First-principles data

Formula & Symmetry & System & Method & Result \\
\hline
Ta2Ni3Ga (11-23) surface & P63/mmc & - & r²SCAN & surface energy 2.57 J/m2 \\
As4S3 (tetraarsenic trisulfide) & Pnma & (2 1 0) slab & r²SCAN+rVV10 & surface energy 0.16 J/m2 \\
Ni2ZrO4 & Fd-3m & - & r²SCAN+U & volume 11.3 Å³/atom \\
HfAsTe & Immm & (010) surface & r²SCAN+rVV10 & surface energy 0.75 J/m2 \\